Calculated properties

Crystal  Space group  System  Method  Interatomic distance of the most elongated Si-Zn neighbor pair at 38.5% applied shear strain [Å]
silicon  No. 227  ordered substitutional alloy with Zn occupying 1/16 of the Si sites, neutral Si15Zn cell of symmetry F-43m, in shear on (111) along [11-2], other stresses relaxed  r²SCAN  2.507